Calculated properties

NaAlTe<sub>2</sub> (space group I4/mcm) by DD-r2SCANH with spin-orbit coupling => calculated band gap 2.37 eV
Zr<sub>2</sub>NiAs<sub>2</sub> (space group P6<sub>3</sub>/mmc) by r2SCAN+rVV10 => formation energy -1.16 eV/atom
Sc<sub>3</sub>GaN (space group Pm-3m) by r²SCAN => product of λ and the phonons' mean square energy in r2SCAN 231 meV², logarithmic mean energy of the phonons that couple in r2SCAN 29.2 meV, thermodynamic critical field at 0 K 0 mT
NaZn<sub>2</sub>InTe<sub>4</sub> (space group I-42m), (101) slab by r2SCAN+rVV10 => surface energy 0.36 J/m2